Simulation summary

| Formula | Case | Method | Remark | Energy to split into adsorbed clusters of 3 and 2 atoms [eV] |
|---|---|---|---|---|
| W_5 cluster on the clean m-WO₃(001) surface | most stable cluster geometry obtained, surface reaction not included | DFT-PBEsol | the same calculation in r2SCAN+rVV10 missed its lab check; may include a change of the surface itself; includes a change of depth between the clusters; rests on an intact structure that is metastable against reacting with the surface | -0.02 |
| Pd_5 on θ-TaN(0001) terminated by 1 ML NH at the next N sites | most stable cluster geometry obtained, surface reaction not included | RPBE | the same calculation in r2SCAN+rVV10 missed its lab check; a lower flat form between the capping groups may have been missed; rests on an intact structure that is metastable against reacting with the surface; a cluster changed between flat and heaped in this method; an idealized termination | 2.47 |